First-principles data

r2SCAN+rVV10 predicts that a metal-ferroelectric-metal stack of (111)-oriented Pca2_1 Hf0.5Zr0.5O2 and Pt(111) electrodes at zero bias (6 cation planes thick, ordered alloy, fcc Pt strained to fit the film, abrupt single-domain model, polarization counted from cubic fluorite, with 1/2 H added for each outermost cation at its top interface, polarized toward the top interface, at the interface that the polarization points away from) (remark: not checked against measurements; an electrode reconstructed) has a distance from the film's outermost cations to the electrode's first plane of 3.01 Å, a buckling of the electrode's first plane of 0.15 Å, a Bader charge of the nearer half of the electrode of 0.38 e/nm², a mean Bader charge of the film's outermost O of -1.21 e and a greatest height of the film's O beyond its outermost cations of 1.08 Å.
r2SCAN+rVV10 predicts that a short-circuited TiN(111)/Hf0.5Zr0.5O2(001)/TiN(111) capacitor with a polar Pca2_1 film and Ti-terminated electrodes (8 cation planes thick, ordered alloy, rock-salt TiN strained to fit the film, abrupt single-domain model, polarization counted from cubic fluorite, with Y in place of all the outermost cations and 1/2 O removed for each outermost cation at its top interface, polarized toward the top interface, at the interface that the polarization points toward) (remark: not checked against measurements; the film reconstructed here) has a distance from the film's outermost cations to the electrode's first plane of 2.81 Å, a buckling of the electrode's first plane of 0.12 Å, a Bader charge of the nearer half of the electrode of 0.27 e/nm², a mean Bader charge of the film's outermost O of -1.49 e and a greatest height of the film's O beyond its outermost cations of 1.48 Å.